DFT results

PBEsol on r2SCAN geometries predicts that Pd migration by the interstitial mechanism in Nb (space group Im-3m) (remark: not checked against measurements) has a solution energy at the highest saddle point, relative to bulk Pd of 2.92 eV.